First-principles data

DFT-r2SCAN run on Ru2BaO8 [C2/m] finished: average atomic basin volume of barium from Bader analysis = 24.2 Å3, average atomic basin volume of ruthenium from Bader analysis = 11.4 Å3, average atomic basin volume of oxygen from Bader analysis = 16.2 Å3
DFT-r2SCAN run on SrCuScSe3 [P21/m] finished: average atomic basin volume of strontium from Bader analysis = 19.2 Å3, average atomic basin volume of copper from Bader analysis = 13.5 Å3, average atomic basin volume of scandium from Bader analysis = 10.8 Å3, average atomic basin volume of selenium from Bader analysis = 32.6 Å3
DFT-r2SCAN run on GaAgCa [Pnma] finished: average atomic basin volume of calcium from Bader analysis = 14.5 Å3, average atomic basin volume of silver from Bader analysis = 27.3 Å3, average atomic basin volume of gallium from Bader analysis = 23.8 Å3
r²SCAN+rVV10 run on HgNaAs [Fddd] finished: average atomic basin volume of sodium from Bader analysis = 10.4 Å3, average atomic basin volume of mercury from Bader analysis = 33.7 Å3, average atomic basin volume of arsenic from Bader analysis = 38.8 Å3
DFT-r2SCAN run on Cu5Y6 [Immm] finished: average atomic basin volume of yttrium from Bader analysis = 18.4 Å3, average atomic basin volume of copper from Bader analysis = 27.1 Å3
DFT-r2SCAN run on BaBi(BF4)F6 [Pnma] finished: average atomic basin volume of barium from Bader analysis = 23.4 Å3, average atomic basin volume of bismuth from Bader analysis = 11.7 Å3, average atomic basin volume of boron from Bader analysis = 1.0 Å3, average atomic basin volume of fluorine from Bader analysis = 16.6 Å3
DFT-r2SCAN run on AgPt5P2 [Immm] finished: average atomic basin volume of platinum from Bader analysis = 17.3 Å3, average atomic basin volume of silver from Bader analysis = 16.9 Å3, average atomic basin volume of phosphorus from Bader analysis = 11.7 Å3
DFT-r2SCAN run on PdLaF6 [P-1] finished: average atomic basin volume of lanthanum from Bader analysis = 17.8 Å3, average atomic basin volume of palladium from Bader analysis = 12.7 Å3, average atomic basin volume of fluorine from Bader analysis = 13.0 Å3
DFT-r2SCAN run on RuPdAg2F8 [P-1] finished: average atomic basin volume of silver from Bader analysis = 18.9 Å3, average atomic basin volume of palladium from Bader analysis = 19.1 Å3, average atomic basin volume of ruthenium from Bader analysis = 10.6 Å3, average atomic basin volume of fluorine from Bader analysis = 13.3 Å3
DFT-r2SCAN run on SnAgMg2 [P4/mmm] finished: average atomic basin volume of magnesium from Bader analysis = 7.0 Å3, average atomic basin volume of silver from Bader analysis = 30.3 Å3, average atomic basin volume of tin from Bader analysis = 37.4 Å3
DFT-r2SCAN run on CoN [F-43m] finished: average atomic basin volume of cobalt from Bader analysis = 9.0 Å3, average atomic basin volume of nitrogen from Bader analysis = 10.2 Å3
r²SCAN+rVV10 run on CsAgZrTe3 [P21/m] finished: average atomic basin volume of cesium from Bader analysis = 38.7 Å3, average atomic basin volume of silver from Bader analysis = 21.5 Å3, average atomic basin volume of zirconium from Bader analysis = 15.2 Å3, average atomic basin volume of tellurium from Bader analysis = 42.5 Å3
DFT-r2SCAN run on Y2NbIr4Si3 [P-4m2] finished: average atomic basin volume of yttrium from Bader analysis = 14.5 Å3, average atomic basin volume of niobium from Bader analysis = 14.0 Å3, average atomic basin volume of iridium from Bader analysis = 23.6 Å3, average atomic basin volume of silicon from Bader analysis = 11.9 Å3
DFT-r2SCAN run on TlZnScF6 [Imma] finished: average atomic basin volume of thallium from Bader analysis = 34.4 Å3, average atomic basin volume of zinc from Bader analysis = 8.4 Å3, average atomic basin volume of scandium from Bader analysis = 8.1 Å3, average atomic basin volume of fluorine from Bader analysis = 15.4 Å3
DFT-r2SCAN run on Sn2Li4Na3 [P-3m1] finished: average atomic basin volume of sodium from Bader analysis = 11.2 Å3, average atomic basin volume of lithium from Bader analysis = 4.5 Å3, average atomic basin volume of tin from Bader analysis = 73.0 Å3
DFT-r2SCAN run on CoCaC [P21/c] finished: average atomic basin volume of calcium from Bader analysis = 13.5 Å3, average atomic basin volume of cobalt from Bader analysis = 15.2 Å3, average atomic basin volume of carbon from Bader analysis = 14.2 Å3
DFT-r2SCAN run on InPt2La [P63/mmc] finished: average atomic basin volume of lanthanum from Bader analysis = 20.7 Å3, average atomic basin volume of platinum from Bader analysis = 24.2 Å3, average atomic basin volume of indium from Bader analysis = 19.0 Å3
DFT-r2SCAN run on CoVTa [Amm2] finished: average atomic basin volume of tantalum from Bader analysis = 15.9 Å3, average atomic basin volume of vanadium from Bader analysis = 11.4 Å3, average atomic basin volume of cobalt from Bader analysis = 13.8 Å3
r²SCAN+rVV10 run on Pa2SeBr8 [C2/m] finished: average atomic basin volume of protactinium from Bader analysis = 19.0 Å3, average atomic basin volume of selenium from Bader analysis = 36.0 Å3, average atomic basin volume of bromine from Bader analysis = 37.7 Å3
DFT-r2SCAN run on HfPdLi4O6 [C2] finished: average atomic basin volume of lithium from Bader analysis = 3.0 Å3, average atomic basin volume of palladium from Bader analysis = 10.8 Å3, average atomic basin volume of hafnium from Bader analysis = 9.7 Å3, average atomic basin volume of oxygen from Bader analysis = 13.6 Å3
DFT-r2SCAN run on ZrSiSe [P4/nmm] finished: average atomic basin volume of zirconium from Bader analysis = 13.6 Å3, average atomic basin volume of silicon from Bader analysis = 18.0 Å3, average atomic basin volume of selenium from Bader analysis = 25.1 Å3
r²SCAN+rVV10 run on BiAg2SrSb [P4/nmm] finished: average atomic basin volume of strontium from Bader analysis = 21.4 Å3, average atomic basin volume of silver from Bader analysis = 23.7 Å3, average atomic basin volume of bismuth from Bader analysis = 32.4 Å3, average atomic basin volume of antimony from Bader analysis = 32.5 Å3
DFT-r2SCAN run on AlGaCoS4 [P4122] finished: average atomic basin volume of cobalt from Bader analysis = 10.3 Å3, average atomic basin volume of gallium from Bader analysis = 13.1 Å3, average atomic basin volume of aluminum from Bader analysis = 4.5 Å3, average atomic basin volume of sulfur from Bader analysis = 24.2 Å3
r²SCAN+rVV10 run on HgTl2Cl4 [Pbam] finished: average atomic basin volume of thallium from Bader analysis = 31.2 Å3, average atomic basin volume of mercury from Bader analysis = 20.2 Å3, average atomic basin volume of chlorine from Bader analysis = 28.7 Å3